Computed values

| Crystal | System | Method | Remark | Distance from the projectile to its nearest atom (at 1.3 fs) [Å] | Distance from the projectile to its nearest atom (at 11.6 fs) [Å] | Distance from the projectile to its nearest atom (at 22.3 fs) [Å] | Distance from the projectile to its nearest atom (at 33 fs) [Å] | Distance from the projectile to its nearest atom (at 44.2 fs) [Å] | Distance from the projectile to its nearest atom (at 49.4 fs) [Å] |
|---|---|---|---|---|---|---|---|---|---|
| bare (111) face of Cu | one impact of a neutral 25 eV Xe atom, at normal incidence, aiming point 0.1 Å from the highest Cu atom, line of incidence 0.10 Å from surface Cu and 1.36 Å from Cu at a depth of 2.1 Å, substrate at 0 K, depths relative to the highest substrate atom, positive into the substrate | r2SCAN molecular dynamics | one trajectory, not a mean | 4.38 | 3.75 | 3.10 | 2.45 | 1.86 | 1.72 |